Crystal & Symmetry & Theory & Remark & ΔHf [eV/atom] \\
\hline
Zn2InGa3O8 & #166 & DFT (PBEsol) & - & -1.8 \\
Zr4PdHg & #123 & r2SCAN+rVV10 & - & -0.4 \\
CdHg4Se3Te2 & #8 & HSE06 hybrid DFT & - & -0.4 \\
Tl2SeSO5 & #1 & DFT (PBEsol) & - & -1.0 \\
RuNiCu & #99 & vdW-DF-cx & doubtful: it includes the strain energy of another functional's geometry & 0.2 \\
Ge3Si & P-4m2 & optPBE-vdW & - & 0.0 \\
YAgNiGe2 & #119 & HSE06 hybrid DFT & doubtful: it includes the strain energy of another functional's geometry & -0.5 \\
V3Ag2 & #139 & vdW-DF3-opt1 & - & 0.1 \\
Ti3RuCN3 & #99 & PET-MAD-S 1.6 (machine-learned potential) & - & -1.2 \\
Cd4SSeTe2 & #156 & r2SCAN meta-GGA & - & -0.6 \\
ZrTi3Ta4Si4 & Amm2 & r2SCAN+SOC & - & -0.6 \\
Cu3NbS2Te2 & #35 & PET-OMAD-S (machine-learned potential) & - & -0.4 \\
B3Al3P2Sb4 & #156 & DFT (PBEsol) & - & 0.2 \\
Ba2ScBiO6 & #225 & r2SCAN+rVV10 & - & -2.8 \\
TiMoC & #166 & HSE06 hybrid DFT & - & -0.5 \\
V5WC3 & P3m1 & HSE06 hybrid DFT & - & -0.6 \\
Ca4BiSeSI & #119 & HSE06 hybrid DFT & - & -1.7 \\
TiMoNiAu & #99 & SevenNet-l3i5 (machine-learned potential) & - & -0.2 \\
RhPt2Al4 & #166 & AM05 & - & -1.0 \\
La2Cu2In & #71 & HSE06 hybrid DFT & - & -0.4 \\
CsRb3K2As2 & #156 & HSE06 hybrid DFT & - & -0.3 \\
SrGaInS4 & P4/nbm & MACE-MPA-0 (machine-learned potential) & - & -1.0 \\
BaSr3Mg2SbAs3 & Cm & HSE06 hybrid DFT & - & -1.2 \\
WTaS2Se2 & #187 & HSE06+D3(BJ) & - & -0.9 \\
CaPb2Br6 & #12 & r2SCAN meta-GGA & doubtful: it includes the strain energy of another functional's geometry & -1.6 \\
CuZr3N4 & #139 & DFT (PBEsol) & - & -1.4 \\
In2AlGaN3Sb & #6 & SOGGA11 & - & 0.1 \\
TaV2C & Cmcm & DFT (PBEsol) & - & -0.4 \\
KCaAs & #129 & WC & - & -0.9 \\
Sn5SSe4 & #139 & r2SCAN meta-GGA & - & -0.4 \\
Ta4NbMoC3 & #156 & r2SCAN meta-GGA & - & -0.6 \\
Ti2Al3Ag3 & #6 & PET-OMat-S (machine-learned potential) & doubtful: the cells may differ in a second way, such as a distortion that only some of them made, so their differences needn't come from the stated change & -0.2 \\